DFT results

According to HSE06 on r²SCAN geometries, an O atom (bonded to 2 Ga and 1 Zn at 1.84 to 1.99 Å) in amorphous InGaZnO4 (cooled at 270 K/ps) (defect-free, quenched sample 5) (remark: such values missed their lab check; a learned potential made the glass) has a quadrupole coupling C_Q of ¹⁷O of 4.37 MHz.